Simulation summary

GeSb2S4 (R3m), neutral Sb interstitial, 28-atom cell by rev-vdW-DF2 => displacement d_max of the most displaced host atom 1.101 Å
ScCu2GaO4 (P-3m1), neutral Li at an interstitial site, 32-atom cell by PBE => displacement d_max of the most displaced host atom 0.339 Å
TbAl4 (Imma), neutral Al vacancy (6-fold site), 30-atom cell by PBEsol => displacement d_max of the most displaced host atom 0.152 Å
HfZrGe2O8 (C2), neutral O vacancy (site 2 of 2), 24-atom cell by r²SCAN => displacement d_max of the most displaced host atom 0.310 Å
Cu2ZnSnSe4 (I-42m), neutral O at an interstitial site, 32-atom cell by PBE => displacement d_max of the most displaced host atom 0.471 Å
Mo2SSe3 (P3m1), neutral Mo interstitial, 24-atom cell by PBE+D3(BJ) => displacement d_max of the most displaced host atom 1.027 Å
AlNbO4 (Pbcn), neutral O interstitial, 48-atom cell by r²SCAN => displacement d_max of the most displaced host atom 0.563 Å
Ag2Al5 (R-3m), neutral N at an interstitial site, 28-atom cell by PBEsol => displacement d_max of the most displaced host atom 0.211 Å
Mg4STe3 (P3m1), neutral H interstitial, 32-atom cell by PBE => displacement d_max of the most displaced host atom 0.265 Å
zincblende GaBi, neutral Bi interstitial, 32-atom cell by PBEsol => displacement d_max of the most displaced host atom 2.380 Å
SnSiO4 (Cmmm), neutral O vacancy (3-fold site), 24-atom cell by PBE => displacement d_max of the most displaced host atom 0.236 Å
Sn2GeSSe5 (P1), neutral Se interstitial, 36-atom cell by PBE+D3(BJ) => displacement d_max of the most displaced host atom 1.996 Å
InGaO3 (R32), neutral H at an interstitial site, 40-atom cell by PBEsol => displacement d_max of the most displaced host atom 0.238 Å
Co3In2S2 (R-3m), neutral N at an interstitial site, 28-atom cell by PBEsol => displacement d_max of the most displaced host atom 0.544 Å
CsIO3 (R3m), neutral O interstitial, 35-atom cell by r²SCAN => displacement d_max of the most displaced host atom 0.442 Å
TaWSi2C4 (P3m1), neutral Cu at an interstitial site, 32-atom cell by PBE => displacement d_max of the most displaced host atom 0.284 Å
Sb6Se2Te7 (C2/m), neutral Sb interstitial, 30-atom cell by r²SCAN+D3(BJ) => displacement d_max of the most displaced host atom 1.085 Å
Pd (Fm-3m), neutral B interstitial, 27-atom cell by PBE => displacement d_max of the most displaced host atom 0.075 Å
Cu2GaBSe4 (I-4), neutral Se interstitial, 32-atom cell by PBEsol => displacement d_max of the most displaced host atom 0.911 Å
Ge (I41/amd), neutral F at an interstitial site, under +1% of biaxial strain in the (001) plane, 32-atom cell by PBEsol => displacement d_max of the most displaced host atom 0.041 Å
MgZn5Se3Te3 (P3m1), neutral Se interstitial, 36-atom cell by PBEsol => displacement d_max of the most displaced host atom 1.307 Å
zincblende InP (F-43m), neutral F at an interstitial site, 32-atom cell by PBE => displacement d_max of the most displaced host atom 0.133 Å
Zn2GeSiN4 (Pc), neutral Si interstitial, 32-atom cell by PBEsol => displacement d_max of the most displaced host atom 1.689 Å
Ga3AlN2P2 (P3m1), neutral Ga vacancy (site 1 of 3), 32-atom cell by PBEsol => displacement d_max of the most displaced host atom 0.436 Å
Sn2Si3C4Ge (P3m1), neutral antisite Ge on the C sublattice (next to 1 Si), 40-atom cell by PBE => displacement d_max of the most displaced host atom 0.475 Å
B4 ZnO, neutral Li at an interstitial site, 36-atom cell by PBE => displacement d_max of the most displaced host atom 0.151 Å
CaF2-type CoSi2, neutral Si interstitial, 24-atom cell by PBE => displacement d_max of the most displaced host atom 1.913 Å
Ta4NbN5 (P-6m2), neutral H at an interstitial site, 40-atom cell by r²SCAN => displacement d_max of the most displaced host atom 0.051 Å
CsCaCl3 (Cmmm), neutral Li at an interstitial site, under -1.5% of biaxial strain in the (110) plane (on the ordered crystal's own axes), 30-atom cell by PBE => displacement d_max of the most displaced host atom 0.598 Å
Al2PAs (P3m1), neutral As interstitial, 36-atom cell by PBEsol => displacement d_max of the most displaced host atom 1.174 Å
bcc Ta, neutral Ta interstitial, 32-atom cell by PBEsol => displacement d_max of the most displaced host atom 0.589 Å
Cu2InGaTe4 (I-4), neutral In interstitial, 32-atom cell by PBEsol => displacement d_max of the most displaced host atom 2.661 Å